PBEsol run on a single Bi adatom at a B step (with a triangular microfacet) of Rh(111) finished: energy at the step's foot relative to the terrace = -0.717 eV